When V_Sr× in Sr6Ga5N (space group No. 167) (calculated in a cell of 24 atoms) is calculated with BEEF-vdW, the DOS near E_F (about ±0.4 eV) is 0.372 states/eV per atom.